First-principles data

Formula	Space group	Method	Correction by AFQMC to the cohesive energy [eV per atom]
Zn<sub>3</sub>CaO<sub>4</sub>	Cm	AFQMC on cohesion (against r²SCAN)	-0.06
Al<sub>2</sub>GeS	I-42d	AFQMC on cohesion (against r²SCAN)	0.07
scandium aluminate (ScAlO<sub>3</sub>)	Cmcm	AFQMC on cohesion (against r²SCAN)	-0.05
CdBaPF	P4/nmm	AFQMC on cohesion (against r²SCAN)	-0.05
scheelite-type zirconium germanate	-	AFQMC on cohesion (against r²SCAN)	0.10
MoZn<sub>3</sub>O<sub>6</sub>	R3	AFQMC on cohesion (against r²SCAN)	-0.03
Cs4SiTe4	P-43m	AFQMC on cohesion (against r²SCAN)	0.06
ZnBe3O4	I-42m	AFQMC on cohesion (against r²SCAN)	-0.09